First-principles data

According to DFT-r2SCAN, TiPtCuAu in I-4m2 has a 400–700 nm absorption cross section per volume of a sphere in water in the small-particle limit of 9.0 μm²/μm³ and a 700–1350 nm absorption cross section per volume of a sphere in water in the small-particle limit of 3.9 μm²/μm³.
According to DFT-r2SCAN, Ag4AuIn in Cmmm has a ρλ figure of merit along the worst transport axis of 11.9 ×10⁻¹⁶ Ω m².